With PBEsol on r2SCAN geometries, we obtain for interstitial W in a-SiCN:H with 21 at.% H (q = +3 e, Fermi level in mid-gap, arithmetic mean over the global-minimum sites of the cells) (remark: not checked against measurements; the glass is a bond-switching model; the guest binds to a flaw of the glass in some cells; the glass settled further in some cells) an E_sol (ref. bulk W) of 4.63 eV and an incorporation energy relative to an isolated W atom of -4.51 eV. With rev-vdW-DF2, we obtain for CH₃CH₂CH* on Ir(100) a shortest interfacial C–Ir bond, adsorbate C to surface Ir of 2.09 angstrom, a d_max(C-H) within the adsorbate of 1.11 angstrom and a longest C-C bond length in the adsorbate of 1.53 angstrom. With LC-ωPBE-D3(BJ)/SMD//B3LYP-D4 with no outer waters, we obtain for the aqueous conversion of [Bi(CH3N5)(OH)2(H2O)3]⁺ (distorted octahedral, singlet, ligand bound by 1 ring N, protonated at ring N) to [Bi(CH3N5)(OH)2(H2O)2]⁺ (square pyramidal, singlet, ligand bound by 1 ring N, protonated at ring N) (balanced by liquid water; ligand, in any protonation state: 5-aminotetrazolate) (remark: not checked against measurements) a standard Gibbs energy change at 25 °C of -14.1 kJ mol⁻¹. Calculations on iodine trapped by the carbon vacancy in tantalum carbide (TaC) [Fm3̄m, No. 225] (I coordination: 6 Ta + 12 C, incl. E_f of the C vacancy, μ_I from I2(g), μ_C from elemental C) with PBEsol on rescaled r2SCAN geometries (remark: not checked against measurements; the small cell strains the trapped impurity, raising its energy) yield a solution energy without ZPE correction of 8.83 eV and a dissolution energy with r2SCAN zero-point correction of 8.86 eV. With RPBE//rev-vdW-DF2, we obtain for the reaction CoCp(CO)2* → Co(CO)2* + (Cp)* on Si-terminated CoSi2(111) precovered with 5.4 CH3 per nm² (A = 1.49 nm²) (remark: the surface itself rearranges; DFT didn't follow the whole path) a transition-state energy relative to the gas-phase reactant of 1.01 eV. With DFT-r2SCAN, we obtain for Zr on La's site next to interstitial H in hexagonal La2O3 [P-3m1] (charge 0, C1 but nearly Cs symmetry, local vibrational mode: the 4th highest of 5, mostly of atoms other than the defect's H) (remark: the structure may be metastable in r2SCAN) a fraction of the mode's kinetic energy on one O atom 2.63 Å from the defect H atom of 0.32, a largest single-atom fractional contribution to the kinetic energy of the mode among 5 nearby oxygen atoms of 0.19, a fraction of the mode's kinetic energy on a nearby O atom (2nd largest contribution among 5 such atoms) of 0.17, a squared amplitude of the normalized mass-weighted eigenvector on a nearby O atom (3rd largest value among 5 such atoms) of 0.09, a fractional contribution of a nearby oxygen atom to the kinetic energy of the mode (4th highest of 5 such contributions) of 0.08 and a fractional contribution of a nearby oxygen atom to the kinetic energy of the mode (5th highest of 5 such contributions) of 0.07. Calculations on one Ne atom on a free-standing trigonal-prismatic (1H) MoS₂ monolayer with one missing S in each face at the closest possible spacing with r2SCAN+rVV10 (remark: bonds of the sheet break open) yield a vibrational zero-point correction to the saddle-point energy for permeation, measured from the free gas of 0.039 eV. With binary-encounter-Bethe (BEB) theory on G0W0 levels//ωB97X-D3(BJ), we obtain for gaseous BH2(NHMe) (name: (methylamino)borane) (remark: not checked against measurements) a total electron impact ionisation cross-section at 12 eV of 0.156 Å², a total electron impact ionisation cross-section at 15 eV of 0.884 Å², a total electron impact ionisation cross-section at 20 eV of 2.70 Å², a total electron impact ionisation cross-section at 30 eV of 5.43 Å², a total electron impact ionisation cross-section at 50 eV of 7.64 Å² and a total electron impact ionisation cross-section at 70 eV of 8.10 Å². With r2SCAN+rVV10, we obtain for Sn(NMe2)4 adsorbed on bare Cu2O(111) (coverage 0.81 per nm², intact) an adsorbate net charge from Bader analysis of 0.15 e and a vacuum-level change caused by the adsorbate of -0.85 eV. With HSE06 on r2SCAN geometries, we obtain for a Ga atom (bonded to 4 O; 3.28 Å from the defect) at an O vacancy holding one H (charge -1; as H on metal; the missing O was bonded to 2 In and 1 Zn; nearest metals In at 1.8 Å, In at 1.9 Å, Zn at 2.2 Å, Ga at 3.3 Å and Zn at 3.5 Å) in amorphous InGaZnO4 (cooled at 3 K/ps) (remark: such values missed their lab check; a learned potential made the glass; it may ionize in a larger cell; metals trap two of the electrons, and in HSE06 such forms are almost never as stable as charge +1) a gallium-71 quadrupolar coupling C_Q of -11.4 MHz. With DFT-HSE06, we obtain for Crᵢ in theta-Al₂O₃ [C2/m, No. 12] (most stable configuration on the diffusion path) (remark: a rival form or path lies close; not checked against measurements) a V_rel (q = 0) of 17.2 Å³. Calculations on an In atom (bonded to 5 O; to 6 O without the defect; 2.97 Å from the defect) at an O vacancy with two H 2.1 and 4.1 Å away (charge +2; as one H on metal and a hydroxyl; the missing O was bonded to 1 In and 2 Ga; the metals nearest to the vacant site are Ga at 2.4 Å, In at 2.5 Å, Ga at 2.6 Å, In at 3.2 Å and In at 3.3 Å) in amorphous In-Ga-Zn oxide (In:Ga:Zn = 3:2:1) with DFT-r2SCAN (remark: not checked against measurements; a learned potential made the glass; without the cell's charged background, about 0.2 eV higher per unit of positive charge; with the core hole its sign may differ) yield an initial-state chemical shift of the In 1s binding energy from its mean in the defect-free film of 0.66 eV and a ΔEB(In 1s, initial state) with respect to the same site in the defect-free cell of 0.48 eV. With DFT-r2SCAN, we obtain for a Zn atom (bonded to 4 O at 1.90 to 2.10 Å) in Ga-Zn-O in the amorphous phase (Ga:Zn at. ratio 1:1) (quenched sample no. 8, free of defects) (remark: such values missed their lab check; a learned potential made the glass) a C_Q (e²qQ/h) of ⁶⁷Zn of 23.0 MHz and an EFG asymmetry parameter η of 0.46. With LC-ωPBE-D3(BJ)/SMD//B3LYP-D4, we obtain for aqueous Sn-O scission with HF as the etching species (Sn(OH)₂F-OSn(OH)₃ cluster for SnO₂) (extra explicit H2O: 3, etchant: 1 mol/L, path: alternative to lowest found, mechanism: metal binds incoming group first) (remark: this method missed its lab check; the metal has fewer neighbors than in many solids, so may react far more easily than its film; the metal may hold too few waters; ωB97M-V's barriers on metals are below measured ones; forms with a further bridge, which can be much lower, were left out) an overall free-energy barrier ΔG‡ (25 °C, largest climb from the reactants or any earlier minimum) of 67.2 kJ mol⁻¹. Calculations on an N atom (in a molecule with no bond to the surface; bonded to 2 C and Si) of intact adsorbed SiMe3(NMe2) on Ru(0001), with a full layer of H in fcc hollows (coverage 0.99 per nm²) with PBEsol ΔSCF on r2SCAN+rVV10 geometries (remark: its lab check passed, but had no case like this; the hole is probably overscreened in this small cell) yield a BE(N 1s) relative to the Fermi edge with single-line experimental calibration of 397.99 eV. With DD-r2SCAN, we obtain for C_B in h-BN (total magnetic moment 0 μB for q = +1 and 1 μB for q = 0) (remark: other motions may carry the capture; such barriers missed their lab check, and real ones can be far lower) an activation barrier for capture of an electron at charge +1, Marcus model of 1.46 eV. Calculations on a surface Ti atom (bonded to 3 N, and to 2 F of the adsorbate; 1.0 Å above the adsorbate-free surface's top heavy atom) beside reacted XeF2 (split into Xe (with no bond to the surface) and 2 × F (on Ti)) on NH/TiN(111) (1 ML, bulk-continuation N sites) (adsorbate coverage of 1.08 per nm²) with RPBE ΔSCF on r2SCAN+rVV10 geometries (remark: its lab check passed, but had no case like this; an idealized termination; its calibration, in a metal, may not carry over; other products may be lower) yield a BE(Ti 2p3/2) relative to the Fermi edge with single-line experimental calibration of 456.12 eV. Calculations on an C atom in an interstitial position near the boundary between nitrided SiO₂ and 4H-SiC polar faces (0.4 Å into the 4H-SiC from interface 1, the Si face, (0001), of 4H-SiC against nitrided SiO2, bonded to 4 Si at charge +2, bonded to 4 Si at charge -2) with DFT-HSE06 (remark: one site in one model; the defect moves or rebonds away from this site) yield a net spin magnetic moment in charge state -2 of 0.00 μB, a C–Si bond length, the shortest bond of the C atom, in charge state -2 of 1.851 angstrom and an atomic charge of C in the intrinsic atomic orbital basis, charge state -2 of -1.06 e. With HSE06//r2SCAN+rVV10, we obtain for diamond(100)-(2×1), with one H on each dimer atom, after replacing 7.9 H per nm² by F (cell area 1.01 nm²) (remark: r2SCAN+rVV10 missed its lab check on level shifts) a highest occupied energy level in the top half of the slab with respect to vacuum of -7.28 eV. With r2SCAN+rVV10, we obtain for WZ Al₀.₇₅Y₀.₂₅N(0001) between Zr-terminated ZrB₂(0001) plates with no voltage across them (8 cation planes thick, ordered alloy with zigzag chains of the rarer cation, AlB2-type ZrB2 strained to fit the film, abrupt single-domain model, at the interface that the polarization points away from) (remark: not checked against measurements; the electrode is strained by up to 5.6%) an interfacial Y–Zr contact density (Y in the film, Zr in the electrode) of 8.1 per nm², a shortest Y(film)–Zr(electrode) distance of 3.15 angstrom and a ⟨d⟩ of Y(film)–Zr(electrode) contacts of 3.21 angstrom. Calculations on reacted SiH4 (split into SiH3 (on O) and H (on Ga)) on clean (010) surface of β-Ga₂O₃ (adsorbate coverage of 0.73 per nm²) with r2SCAN on r2SCAN+rVV10 geometries (remark: the surface is metastable, as it has a lower form; other products may be lower) yield an adsorption-induced vacuum level shift ΔE_vac (relative to the surface without adsorbate) of -0.18 eV. With rev-vdW-DF2, we obtain for the band of the skeletal bend at N bonded to two Au and two C (mixed with the antisymmetric Au-N stretch of N bonded to two Au and two C; the lower in wavenumber of 2 such; one mode per cell) at the reacting site after the step SiMe3(NMe2) → SiMe3* + NMe2* on clean Au(111) surface (simulation cell of 1.2 nm²) (remark: such values missed their lab check in r2SCAN+rVV10; the real surface's full reconstruction is left out; the product may have lower forms) a harmonic wavenumber of 361 cm⁻¹. Calculations on a C atom (bonded to H, O and C, and to 2 W of the surface) of intact adsorbed benzaldehyde on clean W(110) surface (adsorbate coverage of 0.88 per nm²) with RPBE ΔSCF on r2SCAN+rVV10 geometries (remark: not checked against measurements) yield a core-level C 1s binding-energy shift (relative to C bonded to H, O and C in gaseous benzaldehyde, after adding the adsorbate-free surface's work function) of -2.30 eV. Calculations on TiF₄* → TiF₃* + F* on Si-terminated C54-TiSi₂(111) with 10.3 Cl/nm² preadsorbed (A = 1.36 nm²) with rev-vdW-DF2 (remark: this method missed its lab check on clean surfaces' barriers; the surface itself rearranges; the layer rearranges into a lower form than its reference; counts from the reactant's rearranged layer; the top may be too high, as its layer is in a higher form than the reactant's; may include a further rebuilding of the surface; a lower path, on which other bonds change too, may exist; only an estimate, as no saddle converged) yield an Ea from the adsorbed reactant of 2.48 eV. With r2SCAN ΔSCF on r2SCAN+rVV10 geometries, we obtain for a Xe atom (bonded to 2 F) of intact adsorbed XeF2 on monoclinic HfO₂(1̄11) fluorinated to 18.3 F atoms/nm² (adsorbate coverage of 0.76 per nm²) (remark: its lab check passed, but had no case like this; the surface is metastable, as it has a lower form; a bond of the surface opens; less sure, as electrons probably drifted into a level that the hole pulls down) a Xe 3d5/2 binding energy (referenced to the vacuum level of the adsorbate-free surface, calibrated to one measured line) of 679.73 eV. Calculations on [Y(C₂H₅O₇P₂)(H₂O)₆](aq) ⇌ [Y(C₂H₄O₇P₂)(H₂O)₄]⁻(aq) + 2 H₂O + H⁺(aq) (ligand, in any protonation state: 1-hydroxyethane-1,1-diphosphonate) with ωB97M-V/SMD//B3LYP-D4 with no outer waters and a literature proton hydration energy (remark: this method missed its lab check; the method's mean absolute error on like measurements is 4.1 log units) yield a pKa (25 °C) of 5.6 and a ΔrG° at 25 °C of 31.9 kJ mol⁻¹. With LC-ωPBE-D3(BJ)/SMD//B3LYP-D4, we obtain for the oxidation of the Si–Ge bond in SiH(GeH₃)₂-GeH₃ (a cluster model of SiGe) by aqueous H₂O₂ in the presence of HCl (+3 explicit H2O, [preassociated etchant] = 1 M, one-step oxidation) (remark: this method missed its lab check; the change with temperature is unreliable; ωB97M-V's barriers for Ge and SiGe are far above those from measured etch rates) a log10 of the pseudo-first-order Eyring rate constant per bond in s⁻¹ at 80 °C and 1 mol/L preassociated etchant of -12.3. With DFT-r2SCAN, we obtain for Ti substituting for Sc at the Al₃Sc(111)/N-terminated TiN(111) coincidence interface (preferred site, area per solute 0.87 nm², surface cell ratio 1:4, relative rotation 0°, residual TiN strain -3.4% / -3.4%) (remark: an idealized interface, with no sites tried inside the TiN) a shortest Ti-N distance from the solute of 2.14 angstrom, a shortest Ti-Al distance from the solute of 2.75 angstrom and a V_Vor(Ti solute) of 12.8 Å³. Calculations on B interstitial migration in titanium aluminum nitride (TiAlN₂) [I4₁/amd, No. 141] (in-plane (001) diffusion, fastest direction, B kicking N out of its site) with r2SCAN+rVV10 + harmonic transition-state theory on rescaled r2SCAN geometries and vibrations (remark: not checked against measurements; most of the impurity would be trapped at vacancies, so a measured diffusivity would be lower) yield a common logarithm of the diffusion constant in m² s⁻¹ at 100 °C of -16.2, a common logarithm of the diffusion constant in m² s⁻¹ at 400 °C of -12.2, a common logarithm of the diffusion constant in m² s⁻¹ at 800 °C of -10.2, an Arrhenius activation energy Ea of diffusion at 400 °C of 0.68 eV and a log₁₀ of the diffusivity prefactor in m²/s at 400 °C of -7.1. Calculations on gaseous SeO2F2 (name: difluorodioxoselenium) with G0W0@ωB97X-D3(BJ)//ωB97X-D3(BJ) yield a binding energy of occupied level 1 counted down from the HOMO, degenerate levels counted once of 13.5 eV, a binding energy of occupied level 2 counted down from the HOMO, degenerate levels counted once of 14.5 eV, a binding energy of occupied level 3 counted down from the HOMO, degenerate levels counted once of 16.0 eV, a binding energy of occupied level 4 counted down from the HOMO, degenerate levels counted once of 17.0 eV, a binding energy of occupied level 5 counted down from the HOMO, degenerate levels counted once of 17.6 eV and a binding energy of occupied level 6 counted down from the HOMO, degenerate levels counted once of 18.7 eV. With r2SCAN ΔSCF on r2SCAN+rVV10 geometries, we obtain for a Co atom (in C6H5CoO; bonded to 6 C, and to 2 Ni of the surface) of the adsorbed product of the step CoCp(CO)2 → Co(C5H5)(CO)* + CO* on clean Ni(111) surface (adsorbate coverage of 1.20 per nm²) (remark: its lab check passed, but had no case like this; its calibration, in a metal, may not carry over; the product may have lower forms; about the mean of a spin-split line; less sure for a transition metal in a compound) a BE(Co 2p3/2) relative to the Fermi edge with single-line experimental calibration of 778.60 eV. Calculations on N_O in C-type Y₂O₃ (total magnetic moment 2 μB for q = +3 and 1 μB for q = +2) with DD-r2SCAN + one-dimensional multiphonon theory with HSE06 coupling (remark: it has rearranged away from the named sites; one charge is never the lowest (negative U); the host also self-traps holes; the repulsion is overstated; such values missed their lab check badly, and real capture can be far faster) yield a direct NMP hole capture cross section, 300 K, charge state +2 of 1.1e-22 cm².